We ran r²SCAN on Ag2CdSnSeS3 [Pm] and found that its highest Γ-point phonon frequency of the simulation cell is 347.7 cm^-1 and its mixing enthalpy with respect to Pm Ag2CdSnS4 and Pm Ag2CdSnSe4 is 10.85 meV per atom. When orthorhombic MgCd2Ti3Ru3Ir3 [Imm2] is calculated with r²SCAN, the mass density is 11.67 g/cm^3, the mean nearest-neighbour (NN) spacing is 2.664 Å, the lattice parameter along the a axis is 4.392 Å, the unit-cell parameter b is 13.19 Å, the lattice parameter c is 6.255 Å and the average nearest-neighbor distance around Mg (CN = 8) is 2.649 Å. We ran TASK on Ga2Se2S [Cm] (-4.5% biaxial strain in the (100) plane, other dimensions held) and found that its calculated minimum vertical band gap is 2.185 eV. When Au2WS4 [I-42m] is calculated with r²SCAN+rVV10 (remark: without LO-TO splitting), the highest optical phonon frequency at Γ is 438 cm^-1.